Computed values

We ran r²SCAN+rVV10 on Rb3Pu2HfTe6 (C2/m) and found that its plasma energy ħω_p is 0.54 eV, its root-mean-square Fermi velocity is 0.71 ×10⁵ m/s, its resistivity–mean free path product (ρλ) is 149 ×10⁻¹⁶ Ω m², its smallest principal plasma frequency is 0.17 eV, its largest intraband plasma frequency is 0.83 eV and its resistivity–mean free path product along the best axis is 66.2 ×10⁻¹⁶ Ω m².
We ran r2SCAN meta-GGA on orthorhombic FeTi₃B₇ (Cmcm) and found that its plasma energy ħω_p is 3.02 eV, its root-mean-square Fermi velocity is 2.98 ×10⁵ m/s, its resistivity–mean free path product (ρλ) is 17.0 ×10⁻¹⁶ Ω m², its smallest principal plasma frequency is 2.52 eV, its largest intraband plasma frequency is 3.66 eV and its resistivity–mean free path product along the best axis is 12.3 ×10⁻¹⁶ Ω m².